First-principles data

| Compound | System | Functional | Remark | F 1s BE (vs. E_vac of the adsorbate-free surface, one-point calibration to experiment) [eV] |
|---|---|---|---|---|
| clean monoclinic HfO₂(001) surface | F atom (bonded to S, and to Hf of the surface) of intact adsorbed SF6, θ = 0.95 nm⁻² | r2SCAN ΔSCF on r2SCAN+rVV10 geometries | its lab check passed, but had no case like this; the surface is metastable, as it has a lower form | 694.33 |